{"compound": "an O vacancy near the interface of amorphous SiO2 on amorphous InGaZnO4 (model 2)", "system": "5.4 Å into the amorphous SiO2 from interface 1, total charge 0, reaction: Si-Si + a free H atom → Si• + H-Si, or a bridge of H", "method": "RPBE", "remark": "one path at one site in one model; the start was held apart, and is no minimum; not checked against measurements", "energy of the initial state relative to the neutral site alone and a free H atom [eV]": 0.38}